DFT results

Task: estimate the r2SCAN+rVV10 with HSE06 band edges result for P-4m2 Si3Ge(112) [diamond structure (110)] on Fm-3m KBr(100).
Answer: barrier height for holes going from Si$_3$Ge to KBr 1.85 eV and barrier height for electrons going from KBr to Si$_3$Ge -2.84 eV

Task: estimate the r2SCAN+rVV10 with HSE06 band edges result for rhombohedral perovskite CsGeI$_3$(11$\bar{2}$0)/cubic BaSnO$_3$(100), lattice match 2.
Answer: barrier height for holes going from CsGeI$_3$ to BaSnO$_3$ 1.99 eV and barrier height for electrons going from BaSnO$_3$ to CsGeI$_3$ 0.478 eV

Q: What does r2SCAN+rVV10 with HSE06 band edges give for α-GaF$_3$(01$\bar{1}$2)/orthorhombic Ca$_2$Ge(001)?
A: The barrier height for holes going from GaF$_3$ to Ca$_2$Ge is -7.39 eV and the barrier height for electrons going from Ca$_2$Ge to GaF$_3$ is -0.318 eV.

Task: estimate the r2SCAN meta-GGA result for the a-HfSiO$_4$/Ta$_3$Ru interface (remark: a learned potential made the glass; this method failed a lab check: effective work function on HfO₂).
Answer: gate electrode EWF 4.10 eV

Task: estimate the r2SCAN+rVV10 result for P63/mmc Ti2AlC(0001) on C2/m As2Te3(100).
Answer: shortest nearest-neighbor distance across the interface 2.52 Å and interfacial dipole 0.0411 eV

Q: What does r2SCAN+rVV10 give for hexagonal Ta$_4$AlC$_3$(0001) on hexagonal WS$_2$(0001), lattice match 2?
A: The shortest nearest-neighbor distance across the interface is 2.52 Å and the interfacial dipole is 0.282 eV.

Task: estimate the r2SCAN meta-GGA result for a Pd$_2$Ge/Cd$_2$SeTe(001) Schottky contact.
Answer: interface energy E$_{int}$ 0.789 J/m^2

Task: estimate the r2SCAN meta-GGA result for Mo/Pb.
Answer: interfacial energy γ 1.40 J/m^2 and ideal work of separation 1.94 J/m^2

Q: What does r2SCAN with HSE06 band edges give for the a-HfO$_2$/AlMo interface (remark: a learned potential made the glass; doubtful)?
A: The Schottky barrier Φ$_p$ is 4.18 eV.

Q: What does r2SCAN+rVV10 give for hexagonal Nb$_3$Se$_4$(10$\bar{1}$0) on 3C-Ag(110)?
A: The ideal work of separation is 1.20 J/m^2, the shortest nearest-neighbor distance across the interface is 2.55 Å and the work function of Nb$_3$Se$_4$ minus that of Ag is -0.572 eV.

Task: estimate the r2SCAN meta-GGA result for LiGeS2 (P-1).
Answer: compression modulus 22 GPa

Q: What does HSE06 + SOC give for the SiGe (71.875% Ge)–SiGe (9.375% Ge) heterointerface, coherently strained to (001)-oriented Si$_{0.25}$Ge$_{0.75}$?
A: The barrier height for electrons going from Si$_{0.28125}$Ge$_{0.71875}$ to Si$_{0.90625}$Ge$_{0.09375}$ is -0.594 eV, the barrier height for holes going from Si$_{0.28125}$Ge$_{0.71875}$ to Si$_{0.90625}$Ge$_{0.09375}$ is 0.325 eV, the calculated band gap E$_g$ of Si$_{0.28125}$Ge$_{0.71875}$ is 0.917 eV and the calculated band gap E$_g$ of Si$_{0.90625}$Ge$_{0.09375}$ is 0.648 eV.

Task: estimate the r2SCAN+rVV10 with HSE06 band edges result for the single-layer GaTe/Ti(10$\bar{1}$1) interface (remark: the sheet didn't stay whole; this method failed a lab check: a barrier's change between two contacts, against spectra).
Answer: Schottky barrier Φ$_n$ 0.978 eV and Schottky barrier Φ$_p$ 1.14 eV

Task: estimate the r2SCAN+rVV10 with HSE06 band edges result for the single-layer BiOCl/Ir(111) interface (remark: this method failed a lab check: a barrier's change between two contacts, against spectra).
Answer: Schottky barrier Φ$_p$ 3.29 eV

Q: What does r2SCAN+rVV10 give for body-centered cubic Nb(111) on trigonal Pr$_2$O$_2$Se(0001) (remark: this method failed a lab check: work of separation)?
A: The ideal work of separation is 1.93 J/m^2.

Task: estimate the r2SCAN+rVV10 result for cubic ScSe(100) on face-centered cubic Au(100).
Answer: ideal work of separation 1.77 J/m^2, shortest nearest-neighbor distance across the interface 2.63 Å and work function of ScSe minus that of Au -2.14 eV

Q: What does r2SCAN+rVV10 give for α-CaF$_2$(110) on monoclinic La$_2$Si$_2$O$_7$(011)?
A: The ideal work of separation is 1.33 J/m^2, the shortest nearest-neighbor distance across the interface is 2.24 Å and the interfacial dipole is 0.726 eV.

Task: estimate the r2SCAN+rVV10 with HSE06 band edges result for the Cu(111)/TeO$_2$(100) interface.
Answer: Schottky barrier Φ$_n$ 1.61 eV

Q: What does r2SCAN+rVV10 give for PtTe2 on PdSe2?
A: The binding energy E$_b$ is 16.3 meV/Å², the d$_{interlayer}$ is 3.36 Å and the interfacial dipole is -0.0916 eV.

Task: estimate the HSE06 + SOC result for the GaAs–In$_{0.125}$Al$_{0.5}$Ga$_{0.375}$As$_{0.8125}$Sb$_{0.1875}$ heterointerface, coherently strained to (001)-oriented GaAs.
Answer: barrier height for electrons going from GaAs to In$_{0.125}$Al$_{0.5}$Ga$_{0.375}$As$_{0.8125}$Sb$_{0.1875}$ 0.263 eV, barrier height for holes going from GaAs to In$_{0.125}$Al$_{0.5}$Ga$_{0.375}$As$_{0.8125}$Sb$_{0.1875}$ -0.0753 eV, calculated band gap E$_g$ of GaAs 1.30 eV and calculated band gap E$_g$ of In$_{0.125}$Al$_{0.5}$Ga$_{0.375}$As$_{0.8125}$Sb$_{0.1875}$ 1.49 eV

Task: estimate the r2SCAN with HSE06 band edges result for a Lu$_3$Si$_5$/Cd$_2$SeTe(110) Schottky contact (remark: this method failed a lab check: a barrier's change between two contacts on one III–V crystal; this method failed a lab check: a barrier's change between two nitrides or other such compounds on Si or Ge).
Answer: Schottky barrier Φ$_n$ -0.184 eV and Schottky barrier Φ$_p$ 1.28 eV

Q: What does r2SCAN+rVV10 with HSE06 band edges give for B2 TlCl(100)/cubic SrO(100)?
A: The barrier height for holes going from TlCl to SrO is 0.313 eV and the barrier height for electrons going from SrO to TlCl is -2.20 eV.

Task: estimate the r2SCAN+rVV10 result for the Nb(110)/TiAl-ended Ti$_3$AlC(111) interface.
Answer: ideal work of separation 4.51 J/m^2, W$_{adh}$ (upper limit 2 × metal surface energy) 4.51 J/m^2, θ$_c$ 34.8 degrees and vertical distance across the interface 2.31 Å

Task: estimate the r2SCAN+rVV10 with HSE06 band edges result for a 3C-Ag(110)/monoclinic Cu$_2$GeSe$_3$(010) Schottky contact (remark: this method failed a lab check: a barrier's change between two metals on one substrate).
Answer: Schottky barrier Φ$_n$ 0.0335 eV and Schottky barrier Φ$_p$ 0.450 eV